At the HSE06 on r2SCAN geometries level, an In atom (bonded to 5 O; to 4 O without the defect; 2.97 Å from the defect) at an O vacancy (charge +2; the missing O was bonded to 1 In and 1 Ga; nearest metals In at 2.4 Å, Ga at 2.5 Å, In at 3.0 Å, Ga at 3.3 Å and Zn at 3.3 Å) in amorphous InGaZnO4 with a low mass density of 4.75 g cm⁻³ (remark: such values missed their lab check, which had only other elements; a learned potential made the glass; includes a lasting rearrangement of the glass) shows a C_Q(¹¹⁵In) of -275 MHz.